DFT results

With r²SCAN+rVV10, we obtain for a surface Si atom (bonded to 3 Si, and to Mo of the adsorbate; level with the adsorbate-free surface's top heavy atom) beside the adsorbed product of the step Si-H* + MoO2Cl2 → Si-MoO2Cl* + HCl on Si(110):H with a single H on every topmost Si atom (coverage 0.80 × 10¹⁴ cm⁻²) (remark: the product may have lower forms) a shortest Si-Si bond distance of 2.35 Å, a longest Si–Si bond length of 2.37 Å and a bond length between surface Si and adsorbate Mo of 2.57 Å.